DFT results

1. Tl3Bi3NpSe8 (R-3m): r2SCAN+rVV10 closest Np–Se contact distance 2.85 Å, closest Bi–Se contact distance 2.94 Å, closest Tl–Se contact distance 3.24 Å